Computed values

crystal & symmetry & method & theoretical bandgap [eV] \\
\hline
WFe$_{5}$Sr$_{9}$O$_{21}$ & Cm, monoclinic & r²SCAN+U & 0.00 \\
V$_{4}$Sr$_{7}$O$_{17}$ & R$\bar{3}$m, rhombohedral & r²SCAN+rVV10 & 3.80 \\
AlSbTe$_{3}$ & R3m, rhombohedral & HSE06 & 0.99 \\
CaCdHf2O6 & R3 & r²SCAN & 3.79 \\